Calculated properties

1. SbTe in P-3m1, Ta_{Sb} center (site 1 of 3), 1 in 18: LDA (remark: doubtful: the moment doesn't fit the electron count, so bands are partly filled on this k-mesh) net spin moment of the cell 1.858 μB, largest spin moment on one atom 0.830 μB
2. Eu2H3Cl in P-3m1, neutral V_{Eu} center, 24-atom cell: PBEsol+SOC (remark: doubtful) net spin moment of the cell 46.72 μB, largest spin moment on one atom 6.454 μB, largest orbital moment on one atom, in size 0.538 μB
3. TlGeF2Br in P-1, neutral V_{Br} center, 30-atom cell: LDA net spin moment of the cell 1 μB, largest spin moment on one atom 0.654 μB
4. Hf3ZrS5Se3 in P3m1, neutral S vacancy (site 5 of 5), 36-atom cell: mBEEF net spin moment of the cell 1.903 μB, largest spin moment on one atom 0.409 μB
5. BiTaO4 in P-1, Ge substituting for Bi (site 2 of 2), 1 in 4: PBEsol net spin moment of the cell 1 μB, largest spin moment on one atom 0.199 μB
6. InGa6P7 in P1, neutral V_{P} center (site 3 of 4), 28-atom cell: PBEsol (remark: doubtful: the moment doesn't fit the electron count, so bands are partly filled on this k-mesh) net spin moment of the cell 0.667 μB, largest spin moment on one atom 0.104 μB
7. Ag4TeO4S in P2_13, I_{S} center, 1 in 4: r2SCAN net spin moment of the cell 1 μB, largest spin moment on one atom 0.184 μB
8. BeY3CrS7 in P6_3, Sb_{S} center (site 2 of 3), 1 in 14: r2SCAN (remark: not the ground state) net spin moment of the cell 5 μB, largest spin moment on one atom 2.931 μB
9. K4Ta3NbO12 in Im-3m, W substituting for Ta, 1 in 6: OFR2 (remark: doubtful) net spin moment of the cell 0.332 μB, largest spin moment on one atom 0.076 μB
10. TeO3 in R-3c, Zr_{Te} center, 1 in 8: r2SCAN net spin moment of the cell 2 μB, largest spin moment on one atom 0.144 μB
11. fluorite CaF2, Rh_{Ca} center, 1 in 8: rMS-RPBEl net spin moment of the cell 3 μB, largest spin moment on one atom 2.578 μB
12. MgHg2ZnS4 in P3m1, Li_{Hg} center (site 2 of 2), 1 in 8: PBEsol (remark: doubtful: the moment doesn't fit the electron count, so bands are partly filled on this k-mesh) net spin moment of the cell 0.536 μB, largest spin moment on one atom 0.062 μB
13. Na2TlInS4 in P2/m, Cd_{Tl} center, 1 in 4: WC net spin moment of the cell 0.996 μB, largest spin moment on one atom 0.095 μB
14. Zr2Sn3S5Se5 in P3m1, I_{Se} center (site 5 of 5), 1 in 15: optB88-vdW (remark: doubtful) net spin moment of the cell 0.392 μB, largest spin moment on one atom 0.076 μB
15. Sc6TeO12 in R-3, Ti_{Sc} center, 1 in 12: PBEsol (remark: doubtful: the cell isn't fully relaxed) net spin moment of the cell 1 μB, largest spin moment on one atom 0.144 μB
16. ordered Mg0.25Zn0.75S in I-42m, Sb_{S} center, 1 in 16: PBEsol (remark: doubtful) net spin moment of the cell 0.331 μB, largest spin moment on one atom 0.082 μB